{"formula": "MoCrN", "sg": "P4/nmm", "xc": "DFT (LDA)", "density of states within about 0.2 eV of the Fermi energy [states/eV per atom]": 0.544}
{"formula": "LaPt2Ag3", "sg": "P6/mmm", "xc": "OFR2", "density of states within about 0.2 eV of the Fermi energy [states/eV per atom]": 0.262}
{"formula": "HfZr3Cu2", "sg": "P4mm", "xc": "mBEEF", "density of states within about 0.2 eV of the Fermi energy [states/eV per atom]": 0.555}
{"formula": "Ba2AgCu", "sg": "R3m", "case": "(11-20) plane strained biaxially by -3%", "xc": "DFT-PBEsol", "density of states within about 0.2 eV of the Fermi energy [states/eV per atom]": 0.668, "mean carrier speed at the Fermi energy [10⁵ m/s]": 3.764, "energy relative to the unstrained structure [meV atom⁻¹]": 6.822, "direction-averaged in-plane stress σip (positive for tension) [GPa]": -1.021}
{"formula": "Ni2AuGa", "sg": "P4/mmm", "xc": "OFR2", "remark": "doubtful: the average over energy may be far from the value at the Fermi level itself, and can even change the other way", "density of states within about 0.2 eV of the Fermi energy [states/eV per atom]": 0.514, "mean carrier speed at the Fermi energy [10⁵ m/s]": 2.006}
{"formula": "rhombohedral Sb", "case": "(11-20) plane strained biaxially by +0.5%", "xc": "DFT-PBEsol", "remark": "doubtful: the k-mesh, or the interpolation on it, may be too coarse", "density of states within about 0.2 eV of the Fermi energy [states/eV per atom]": 0.072}
{"formula": "Y2CuAu", "sg": "Fm-3m", "case": "on the lattice of Y2CuGa", "xc": "DFT (r2SCAN)", "density of states within about 0.2 eV of the Fermi energy [states/eV per atom]": 0.538, "mean carrier speed at the Fermi energy [10⁵ m/s]": 5.137, "intraband plasma frequency ωp (isotropic average) [eV]": 4.471, "direction-averaged ρλ [10⁻¹⁶ Ω m²]": 14.74}
{"formula": "PtPd3", "sg": "P-6m2", "case": "cell parameters taken from PtAu3", "xc": "WC", "density of states within about 0.2 eV of the Fermi energy [states/eV per atom]": 2.533, "mean carrier speed at the Fermi energy [10⁵ m/s]": 2.174}
{"formula": "SrLaO4", "sg": "Cm", "case": "+1.5% biaxial strain in the (100) plane", "xc": "DFT-PBEsol", "remark": "doubtful: the average over energy may be far from the value at the Fermi level itself, and can even change the other way", "density of states within about 0.2 eV of the Fermi energy [states/eV per atom]": 1.100}
{"formula": "SnGe5", "sg": "Imm2", "case": "(010) plane strained biaxially by +3%", "xc": "DFT-PBEsol", "density of states within about 0.2 eV of the Fermi energy [states/eV per atom]": 0.066, "energy relative to the unstrained structure [meV atom⁻¹]": 17.55, "direction-averaged in-plane stress σip (positive for tension) [GPa]": 3.569}
{"formula": "VZrS3Te", "sg": "P3m1", "case": "on the lattice of HfZrS3Te", "xc": "DFT (LDA)", "density of states within about 0.2 eV of the Fermi energy [states/eV per atom]": 0.567, "spin polarization around the Fermi energy [%]": 79.35, "maximum site-projected spin moment [μ_B]": 1.265}
{"formula": "ZrPtPdAu", "sg": "Pmmm", "xc": "MGGAC", "density of states within about 0.2 eV of the Fermi energy [states/eV per atom]": 1.189, "mean carrier speed at the Fermi energy [10⁵ m/s]": 2.235}
{"formula": "B2 CoGa", "sg": "Pm-3m", "case": "+2.25% shear strain between [001] and [110]", "xc": "optB88-vdW", "density of states within about 0.2 eV of the Fermi energy [states/eV per atom]": 0.779, "mean carrier speed at the Fermi energy [10⁵ m/s]": 2.493, "energy relative to the unstrained structure [meV atom⁻¹]": 1.867, "shear stress [GPa]": 2.179}
{"formula": "RhNiAs", "sg": "F-43m", "xc": "DFT (r2SCAN)", "density of states within about 0.2 eV of the Fermi energy [states/eV per atom]": 0.595, "mean carrier speed at the Fermi energy [10⁵ m/s]": 4.204, "intraband plasma frequency ωp (isotropic average) [eV]": 5.227, "direction-averaged ρλ [10⁻¹⁶ Ω m²]": 11.30}
{"formula": "Zr2RuGe", "sg": "P2_1/m", "case": "cell parameters taken from Zr2CoGe", "xc": "DFT-PBEsol", "density of states within about 0.2 eV of the Fermi energy [states/eV per atom]": 0.668}
{"formula": "Ti4NiAg", "sg": "Cmmm", "case": "cell parameters taken from Ti4PdAg", "xc": "WC", "density of states within about 0.2 eV of the Fermi energy [states/eV per atom]": 0.700}
{"formula": "Ta3Ti2", "sg": "I4/mmm", "xc": "HISS", "density of states within about 0.2 eV of the Fermi energy [states/eV per atom]": 1.427}
{"formula": "Mo2Sn3Sb", "sg": "Fmm2", "xc": "HSEsol", "density of states within about 0.2 eV of the Fermi energy [states/eV per atom]": 0.316}
{"formula": "PdAuAgIn", "sg": "I-4m2", "xc": "TM", "density of states within about 0.2 eV of the Fermi energy [states/eV per atom]": 0.377, "mean carrier speed at the Fermi energy [10⁵ m/s]": 9.195}
{"formula": "MgLaYAl", "sg": "F-43m", "xc": "hybrid DFT (HSE06)", "density of states within about 0.2 eV of the Fermi energy [states/eV per atom]": 0.464, "mean carrier speed at the Fermi energy [10⁵ m/s]": 4.038}
{"formula": "Zr3ZnN", "sg": "Pm-3m", "xc": "hybrid DFT (HSE06)", "density of states within about 0.2 eV of the Fermi energy [states/eV per atom]": 0.366}
{"formula": "Sc2HfCu2", "sg": "P-3m1", "case": "cell parameters taken from Sc2HfIr2", "xc": "TM", "density of states within about 0.2 eV of the Fermi energy [states/eV per atom]": 1.156}
{"formula": "Ta4W", "sg": "R-3m", "case": "-4.5% strain along the [11-20] axis, no transverse cell relaxation", "xc": "DFT-PBEsol", "density of states within about 0.2 eV of the Fermi energy [states/eV per atom]": 0.986, "energy relative to the unstrained structure [meV atom⁻¹]": 38.06, "stress along the uniaxial loading direction (positive for tension) [GPa]": -16.29}
{"formula": "Hf2GaC", "sg": "P6_3/mmc", "xc": "HSEsol", "density of states within about 0.2 eV of the Fermi energy [states/eV per atom]": 0.213}
{"formula": "IrRhZnAl", "sg": "F-43m", "xc": "OFR2", "density of states within about 0.2 eV of the Fermi energy [states/eV per atom]": 0.251, "mean carrier speed at the Fermi energy [10⁵ m/s]": 9.107}
{"formula": "Ga3AlN3As", "sg": "Cm", "xc": "DFT-PBEsol", "density of states within about 0.2 eV of the Fermi energy [states/eV per atom]": 0.062}
{"formula": "IrB", "sg": "P-6m2", "xc": "DFT (LDA)", "density of states within about 0.2 eV of the Fermi energy [states/eV per atom]": 0.405, "mean carrier speed at the Fermi energy [10⁵ m/s]": 4.417}
{"formula": "SrAgP", "sg": "P-6m2", "case": "cell parameters taken from SrPdP", "xc": "rSCAN", "density of states within about 0.2 eV of the Fermi energy [states/eV per atom]": 0.290, "mean carrier speed at the Fermi energy [10⁵ m/s]": 3.958}
{"formula": "WNi2", "sg": "Immm", "case": "-2% biaxial strain in the (001) plane", "xc": "optB88-vdW", "density of states within about 0.2 eV of the Fermi energy [states/eV per atom]": 0.580, "mean carrier speed at the Fermi energy [10⁵ m/s]": 4.214}
{"formula": "Sc4AuAg3", "sg": "P4/mmm", "xc": "DFT (r2SCAN)", "density of states within about 0.2 eV of the Fermi energy [states/eV per atom]": 0.683}
{"formula": "MgScCuSn", "sg": "F-43m", "xc": "DFT-PBEsol", "remark": "doubtful", "density of states within about 0.2 eV of the Fermi energy [states/eV per atom]": 0.378, "mean carrier speed at the Fermi energy [10⁵ m/s]": 4.565}
{"formula": "Sr2Pd", "sg": "I4/mmm", "xc": "LAK", "density of states within about 0.2 eV of the Fermi energy [states/eV per atom]": 0.559, "mean carrier speed at the Fermi energy [10⁵ m/s]": 4.365}